Simulation summary

Formula  Symmetry  System  Method  Result
CuHgSI  Pna21  (010) surface, 8.3 Å film  HSEsol  electron affinity χ 3.94 eV
trigonal potassium iridium sulfide (KIrS2)  P-3m1  (11-20) surface plane, 3.7 Å film  r²SCAN  γ_surf 0.73 J m-2